At the r²SCAN+rVV10 level, a surface Ru atom (bonded to O and 9 Ru, and to O of the adsorbate; 1.1 Å below the adsorbate-free surface's top heavy atom) beside intact adsorbed Si(nPr)(OMe)3 on (2×2)-O/Ru(0001) (0.25 ML, hcp hollow) (coverage 0.57 per nm²) shows a bond length Ru-O of 2.04 Å, a shortest bond length Ru-Ru of 2.56 Å, a longest bond length Ru-Ru of 2.91 Å and a bond length Ru-O (to the adsorbate) of 2.33 Å.